Calculated properties

TeBr4 (P-1), neutral Li interstitial, 30-atom cell; rVV10; maximum host-atom displacement Δr_max: 0.460 Å
zirconium titanium nitride (Zr₂TiN) (Immm, No. 71), point defect Tiᵢ×, calculated in a cell of 36 atoms; r²SCAN; maximum host-atom displacement Δr_max: 0.977 Å
Cs2KCrBr6 (Fm-3m), neutral Br vacancy, 30-atom cell; GGA-PBEsol; maximum host-atom displacement Δr_max: 0.376 Å
francium potassium silver fluoride (Fr₂KAgF₆) (Fm3̄m, No. 225), point defect Liᵢ×, calculated in a cell of 30 atoms; r²SCAN; maximum host-atom displacement Δr_max: 0.640 Å
Pt-Ag compound Pt₈Ag (I4/mmm, No. 139), point defect Bᵢ×, calculated in a cell of 27 atoms; r²SCAN; maximum host-atom displacement Δr_max: 0.283 Å
La8AgGa2 (P-1), neutral Ga interstitial, 33-atom cell; GGA-PBEsol; maximum host-atom displacement Δr_max: 3.091 Å
Ti2CrCN2 (Immm), neutral N interstitial, 30-atom cell; r²SCAN; maximum host-atom displacement Δr_max: 0.531 Å
Ge₅Si₇ (P2, No. 3), point defect Geᵢ×, calculated in a cell of 48 atoms; r²SCAN; maximum host-atom displacement Δr_max: 0.154 Å